DFT results

According to ωB97X, tetragonal B2NAs in P-4m2 (at 5 GPa) has a calculated band gap of 5.57 eV. According to HSE06, orthorhombic Sr2AgAl in Amm2 has a calculated band gap of 0.00 eV. At the HSE06 level, B2NP in I-42d (-3.6% biaxial strain in the (001) plane) shows a calculated band gap of 2.97 eV. At the HSE06 level, orthorhombic RbKGaF5 in Pmmm shows a calculated band gap of 7.97 eV. According to WC, Y6Al2N in Fm-3m has a calculated band gap of 0.00 eV. At the r²SCAN+SOC level, orthorhombic ordered W0.5Mo1.5Ta in Cmm2 shows a calculated band gap of 0.00 eV. According to r²SCAN, Y2LuInO in P4/mmm (at 15 GPa) has a calculated band gap of 0.00 eV. At the M06-SX level, trigonal Au2GeSTe2 in P3m1 (on the lattice of In2GeSTe2) shows a calculated band gap of 0.00 eV. At the HSE06 level, tetragonal ScAg2Si2 in I4/mmm (on the lattice of EuAg2Si2) shows a calculated band gap of 0.00 eV. At the HSE06 level, hexagonal ScCu2Ga3 in P6/mmm shows a calculated band gap of 0.00 eV. According to PBE0, trigonal Cd2Zn4Se3Te3 in P3m1 has a calculated band gap of 1.57 eV. At the PBEsol level, TiNbO4 in I-4m2 (+2% uniaxial strain along [001]) shows a calculated band gap of 0.00 eV. At the PBEsol level, HfTi2Cu3 in P-3m1 (on the lattice of HfTi2Zn3) shows a calculated band gap of 0.00 eV. According to r²SCAN+rVV10, Hf2TiS3Se3 in R3 has a calculated band gap of 0.49 eV. At the PBEsol level, tetragonal SbAsO4 in I4_1/a (remark: doubtful) shows a calculated band gap of 1.99 eV. According to HSE06, tetragonal K2Ba2BiSb in P-4m2 (-2.25% biaxial strain in the (100) plane) has a calculated band gap of 1.48 eV.